{"compound": "Hf2Zr3C5", "space_group": "R-3m", "method": "r²SCAN+rVV10", "remark": "doubtful: it includes the strain energy of another functional's geometry", "formation energy from the elements [eV atom⁻¹]": -1.12}
{"compound": "zeta-Fe2N-type W₂C", "system": "ε_[001] = +1.6%, uniaxial", "method": "GGA-PBEsol", "longest C–X distance (X = first-shell neighbor) [angstrom]": 2.116, "average strain perpendicular to the loading direction [%]": -0.463}